First-principles data

1. Hf3TiS8, sheet, +2% biaxial strain in its plane: HSE06+D3(BJ) conduction band minimum below the vacuum level 5.3 eV
2. molybdenum trioxide, two-dimensional crystal: DFT-r2SCAN conduction band minimum below the vacuum level 6.7 eV
3. Ga3Se2S, two-dimensional crystal, biaxial in-plane strain ε = +3%: DFT-PBE conduction band minimum below the vacuum level 4.5 eV
4. tungsten disulfide, two-dimensional crystal, uniaxially strained by +1.5% along a shortest lattice vector: WC conduction band minimum below the vacuum level 3.9 eV
5. Sn3ZnO4, two-dimensional crystal, biaxial in-plane strain ε = +1.5%: DFT-PBE (remark: doubtful) conduction band minimum below the vacuum level 2.5 eV
6. SnSe2, sheet: DFT-PBE conduction band minimum below the vacuum level 5.3 eV
7. Ge2SeS, sheet: DFT-PBE conduction band minimum below the vacuum level 3.2 eV
8. PtSe2, sheet, +2.4% uniaxial strain in its plane, at right angles to a shortest lattice vector: DFT-PBEsol conduction band minimum below the vacuum level 4.4 eV
9. TiSnS4, two-dimensional crystal, biaxial in-plane strain ε = -1.2%: DFT-r2SCAN conduction band minimum below the vacuum level 6.4 eV
10. GeSe, sheet, +1.5% biaxial strain in its plane: DFT-PBE conduction band minimum below the vacuum level 3.5 eV
11. Ge2SSe3, two-dimensional crystal, in the Hf2SSe3 lattice: DFT-PBE conduction band minimum below the vacuum level 5.9 eV
12. Sn3SSe5, sheet: DFT (LDA) (remark: doubtful) conduction band minimum below the vacuum level 5.5 eV
13. P, sheet, -1.6% biaxial strain in its plane: revPBE conduction band minimum below the vacuum level 4.1 eV
14. CdInAlSe4, two-dimensional crystal: HSE06@PBE conduction band minimum below the vacuum level 4.3 eV
15. In3GaS4, two-dimensional crystal: DFT-PBEsol (remark: doubtful) conduction band minimum below the vacuum level 4.5 eV
16. lead(II) oxide, two-dimensional crystal, in the SnO lattice: DFT-PBEsol conduction band minimum below the vacuum level 1.8 eV
17. HfSnS4, two-dimensional crystal: DFT-PBEsol conduction band minimum below the vacuum level 6.3 eV
18. In4TeSe2S, two-dimensional crystal: DFT-HSE06 (remark: doubtful) conduction band minimum below the vacuum level 3.8 eV
19. GdYBr6, two-dimensional crystal, biaxial in-plane strain ε = +0.5%: DFT-PBE conduction band minimum below the vacuum level 5.2 eV
20. CdSnO2, two-dimensional crystal: DFT (LDA) (remark: doubtful) conduction band minimum below the vacuum level 3.2 eV
21. gallium nitride, two-dimensional crystal: DFT-PBE conduction band minimum below the vacuum level 3.1 eV
22. Hf3ZrSe8, two-dimensional crystal, biaxial in-plane strain ε = +1.5%: DFT-PBE conduction band minimum below the vacuum level 5.0 eV
23. Sn2SSe, two-dimensional crystal, uniaxial Δa/a_0 = +2.4% at fixed transverse dimensions, with a the shortest lattice vector: HSE06@PBE conduction band minimum below the vacuum level 3.4 eV
24. Bi2Te2Se, two-dimensional crystal, biaxial in-plane strain ε = +0.8%: PBE0@PBE conduction band minimum below the vacuum level 4.2 eV